Simulation summary

crystal & symmetry & theory & energy of mixing from SiGe and SiSn in the Pm structure [meV/atom] \\
\hline
Si2SnGe & Pm & PBE & -6.980 \\